Calculated properties

orthorhombic Cl6NbScZr2 [Amm2, No. 38] (at 1.5 GPa) was studied in r2SCAN, where its N(E) within ~0.2 eV of E_F equals 0.413 states/eV per atom. orthorhombic CNTi2 [Pmm2, No. 25] (+2.4% biaxial strain in the (100) plane, other dimensions held) was studied in LDA, where its N(E) within ~0.2 eV of E_F equals 0.783 states/eV per atom and its Fermi-surface average of v_F equals 2.127 10⁵ m/s. trigonal GeSSe [P3m1, No. 156] was studied in optB86b-vdW, where its N(E) within ~0.2 eV of E_F equals 0.216 states/eV per atom. Within PBE, monoclinic CoPdPt2Si4 [Pm, No. 6] (-1% biaxial strain in the (100) plane) is found to have a N(E) within ~0.2 eV of E_F of 0.289 states/eV per atom, an energy difference ΔE with respect to the unstrained lattice of 2.604 meV atom⁻¹ and an average of the two in-plane principal stresses (tension taken as positive) of -2.898 GPa. hexagonal MoN2Ta [P-6m2, No. 187] was studied in WC, where its N(E) within ~0.2 eV of E_F equals 0.512 states/eV per atom and its Fermi-surface average of v_F equals 3.597 10⁵ m/s. Within LDA+SOC, hexagonal HfN2V [P-6m2, No. 187] (on the lattice of HfTaN2) is found to have a N(E) within ~0.2 eV of E_F of 0.472 states/eV per atom and a Fermi-surface average of v_F of 2.900 10⁵ m/s. Within revPBE, trigonal MoW2 [P-3m1, No. 164] is found to have a N(E) within ~0.2 eV of E_F of 0.495 states/eV per atom and a Fermi-surface average of v_F of 7.902 10⁵ m/s. cubic BaMoO3 (+3% biaxial strain in the (110) plane, other dimensions held) was studied in r2SCAN, where its N(E) within ~0.2 eV of E_F equals 0.421 states/eV per atom, its energy difference ΔE with respect to the unstrained lattice equals 29.03 meV atom⁻¹ and its average of the two in-plane principal stresses (tension taken as positive) equals 11.38 GPa. rhombohedral Ge2SbV [R3m, No. 160] (+1.6% biaxial strain in the (0001) plane) was studied in PBEsol, where its N(E) within ~0.2 eV of E_F equals 0.765 states/eV per atom, its Fermi-surface average of v_F equals 2.439 10⁵ m/s, its energy difference ΔE with respect to the unstrained lattice equals 3.496 meV atom⁻¹ and its average of the two in-plane principal stresses (tension taken as positive) equals 1.869 GPa. Within LDA, rhombohedral silver aluminum ditelluride (AgAlTe2) [R3m, No. 160] is found to have a N(E) within ~0.2 eV of E_F of 0.389 states/eV per atom and a Fermi-surface average of v_F of 6.603 10⁵ m/s. Within PBE, tetragonal AgGaO6V2 [P4/mmm, No. 123] is found to have a N(E) within ~0.2 eV of E_F of 0.304 states/eV per atom. ThPb2 [P4/nmm] was studied in PBEsol, where its N(E) within ~0.2 eV of E_F equals 0.633 states/eV per atom. Within PBEsol, orthorhombic Cr2Mo5 [Fmmm, No. 69] (-1% biaxial strain in the (001) plane) is found to have a N(E) within ~0.2 eV of E_F of 0.730 states/eV per atom, an energy difference ΔE with respect to the unstrained lattice of 4.064 meV atom⁻¹ and an average of the two in-plane principal stresses (tension taken as positive) of -4.474 GPa. orthorhombic NbSi4Ta3 [Pmm2, No. 25] was studied in LDA, where its N(E) within ~0.2 eV of E_F equals 0.346 states/eV per atom. rhombohedral AsB4InSb4 [R3m, No. 160] was studied in AM05, where its N(E) within ~0.2 eV of E_F equals 0.231 states/eV per atom. tetragonal O6SnSr2Ta [P4/mmm, No. 123] (at 10 GPa) was studied in PBEsol, where its N(E) within ~0.2 eV of E_F equals 0.233 states/eV per atom. Within r²SCAN+rVV10, cubic La2MnO6Sn [Fm-3m, No. 225] (at 10 GPa) is found to have a N(E) within ~0.2 eV of E_F of 0.239 states/eV per atom, an electron spin polarization in an energy window around E_F of 44.48 % and a largest atomic spin magnetic moment of 3.769 μ_B. Within PBEsol, ScZrTaV [Pmm2] is found to have a N(E) within ~0.2 eV of E_F of 1.053 states/eV per atom and a Fermi-surface average of v_F of 3.169 10⁵ m/s. rhombohedral AgCuPdSn [R3m, No. 160] (at 9 GPa) was studied in PBEsol+D3(BJ), where its N(E) within ~0.2 eV of E_F equals 0.320 states/eV per atom. Within PBE, tetragonal LaNiSi [I41md, No. 109] (-3% biaxial strain in the (001) plane) is found to have a N(E) within ~0.2 eV of E_F of 0.749 states/eV per atom. Within PBE, Ni2InBi [Pmn21] (+3% biaxial strain in the (010) plane) is found to have a N(E) within ~0.2 eV of E_F of 0.630 states/eV per atom, an energy difference ΔE with respect to the unstrained lattice of 7.625 meV atom⁻¹ and an average of the two in-plane principal stresses (tension taken as positive) of 2.483 GPa. Within PBEsol, HfN [P63mc] is found to have a N(E) within ~0.2 eV of E_F of 0.675 states/eV per atom and a Fermi-surface average of v_F of 4.238 10⁵ m/s. Within LDA, trigonal As2Cd4S [P3m1, No. 156] is found to have a N(E) within ~0.2 eV of E_F of 0.094 states/eV per atom. Within LDA, 1T-platinum(IV) selenide [P-3m1, No. 164] (-3% biaxial strain in the (0001) plane, other dimensions held) is found to have a N(E) within ~0.2 eV of E_F of 0.260 states/eV per atom, a Fermi-surface average of v_F of 5.162 10⁵ m/s, an energy difference ΔE with respect to the unstrained lattice of 33.60 meV atom⁻¹ and an average of the two in-plane principal stresses (tension taken as positive) of -9.483 GPa.